First-principles data

## KMo₂F₇ in C2, monoclinic
r²SCAN results
density: 3.92 g/cm³
decomposition energy ΔE_d (compound minus competing phases): 69 meV atom⁻¹
cohesion energy: 4.48 eV atom⁻¹

## CoIrP in Pnma, orthorhombic
r²SCAN results
density: 12.06 g/cm³
cohesion energy: 5.40 eV atom⁻¹
DOS at the Fermi level: 0.386 per eV per atom

## Ba3V2S8 in R-3m, no spin
GGA-PBE results
density: 3.18 g/cm³
cohesion energy: 4.36 eV atom⁻¹

## Ti₂FeBe in Fm3̄m, cubic
GGA-PBE results
density: 5.15 g/cm³
decomposition energy ΔE_d (compound minus competing phases): 62 meV atom⁻¹
cohesion energy: 5.03 eV atom⁻¹
DOS at the Fermi level: 0.53 per eV per atom

## BaMgNH in P4/nmm, tetragonal
r²SCAN results
density: 4.43 g/cm³
decomposition energy ΔE_d (compound minus competing phases): 94 meV atom⁻¹
cohesion energy: 3.39 eV atom⁻¹

## KMg2Zn2As3 in R-3m
r2SCAN+rVV10 results
density: 4.00 g/cm³
decomposition energy ΔE_d (compound minus competing phases): -27 meV atom⁻¹
cohesion energy: 2.77 eV atom⁻¹

## Ca₂PdBe₃ in P6₃/mmc, hexagonal
r²SCAN results
density: 3.51 g/cm³
decomposition energy ΔE_d (compound minus competing phases): 226 meV atom⁻¹
cohesion energy: 3.38 eV atom⁻¹
DOS at the Fermi level: 0.45 per eV per atom

## Li₂BaEuSb₂ in P3̄m1, trigonal
r²SCAN results
density: 5.19 g/cm³
decomposition energy ΔE_d (compound minus competing phases): 4 meV atom⁻¹
cohesion energy: 3.21 eV atom⁻¹
DOS at the Fermi level: 0.08 per eV per atom

## Hf₃BiN in Pm3̄m, cubic
GGA-PBE results
density: 13.47 g/cm³
cohesion energy: 5.85 eV atom⁻¹
DOS at the Fermi level: 1.74 per eV per atom

## TiMnGe in P-62m, no spin
r²SCAN results
density: 7.15 g/cm³
cohesion energy: 4.33 eV atom⁻¹
DOS at the Fermi level: 0.39 per eV per atom

## RbKTe2 in P-62m
r²SCAN results
density: 3.44 g/cm³
decomposition energy ΔE_d (compound minus competing phases): 1 meV atom⁻¹
cohesion energy: 2.55 eV atom⁻¹

## K₂CuSb in Cmcm, orthorhombic
r²SCAN results
density: 3.37 g/cm³
decomposition energy ΔE_d (compound minus competing phases): 15 meV atom⁻¹
cohesion energy: 2.45 eV atom⁻¹